1. Mg2CuInS4 (I-42m), (100) surface, 11.2 Å film: DFT (PBEsol) ionization energy 5.0 eV
2. Na2PdH4 (I4/mmm), (100) surface, 13.1 Å film: r2SCAN meta-GGA ionization energy 5.9 eV